First-principles data

NiCu16ZnGe6 (Pm), (001) surface / r²SCAN (remark: on the NiCuZnGe3 side of (001), next to Cu and Ni) / dissociative chemisorption energy of H<sub>2</sub> with fragments on neighbouring sites at the r²SCAN level: -0.90 eV
UCoGa<sub>5</sub> (P4/mmm, no. 123) / r²SCAN / heat of formation: -0.38 eV atom⁻¹